DFT results

Calculations on V<sub>3</sub>Se in I-42m, no. 121 (+4.5% uniaxial strain along [001], other dimensions held) with HSE06 yield a theoretical band gap of 0.00 eV.

Calculations on Cu<sub>8</sub>V in I4/mmm, no. 139 (+1.5% uniaxial strain along [001]) with HSE06 (remark: not the ground state) yield a theoretical band gap of 0.00 eV.

Calculations on SnGeSi in P-3m1, no. 164 with MS2 yield a theoretical band gap of 0.00 eV.

With WC, we obtain for Zr<sub>4</sub>O<sub>2</sub>SbS in P-6m2, no. 187 (on the lattice of Zr4C2SbS) a theoretical band gap of 0.00 eV.

Calculations on AlNiAuMn in Pmmm, no. 47 (on the lattice of MnRhNiAl) with HSE06 (remark: doubtful: it relaxed to a cell whose proportions differ from the given one's by over 8%) yield a theoretical band gap of 0.00 eV.

Calculations on PtCo<sub>2</sub>MoSi<sub>5</sub> in Cm, no. 8 with r²SCAN yield a theoretical band gap of 0.00 eV.

With HSE06, we obtain for Pd<sub>2</sub>SeS<sub>3</sub> in P2<sub>1</sub>, no. 4 (-2.4% biaxial strain in the (001) plane, other dimensions held) a theoretical band gap of 0.93 eV.

With PBEsol+D3(BJ), we obtain for BaCaBi in P4/nmm (on the lattice of BaCaSb) a theoretical band gap of 0.00 eV.

With HSE06+D3(BJ), we obtain for niobium disulfide in P6<sub>3</sub>/mmc, no. 194 (started as P63/mmc) a theoretical band gap of 0.00 eV. When NbS2 (phase not stated) is measured, the band gap is 0 eV (a metal, no gap).

Calculations on PbCaCs<sub>2</sub>Br<sub>6</sub> in Fm-3m, no. 225 with HSE06 yield a theoretical band gap of 4.65 eV.

Calculations on YLuAsSb in R3m, no. 160 with PBEsol yield a theoretical band gap of 0.00 eV.

Calculations on Rh2NiAl4 in R-3m (-1.5% biaxial strain in the (0001) plane) with HSE06 yield a theoretical band gap of 0.00 eV.

Calculations on CdCu<sub>2</sub>SiSe<sub>2</sub>Te<sub>2</sub> in C2, no. 5 (-2% uniaxial strain along [001]) with PBEsol yield a theoretical band gap of 0.33 eV.

Calculations on cadmium indate in R3m, no. 160 (on the lattice of CdGa2O4) with HSE06 yield a theoretical band gap of 2.56 eV.

With HSEsol, we obtain for Zr2TiV6Mn3 in Immm (+1% uniaxial strain along [001]) a theoretical band gap of 0.00 eV.

With MGGAC, we obtain for Sc3CoCu2 in P4/mmm a theoretical band gap of 0.00 eV.